First-principles data

F solute at the Σ7(321)[-111] STGB of fcc Cu, ground-state solute position, one solute per 0.96 nm² of boundary by r2SCAN meta-GGA -> shortest F-Cu distance from the solute 2.10 Å, Bader charge of the F solute -0.77 e, Voronoi volume of the F solute 11.5 Å³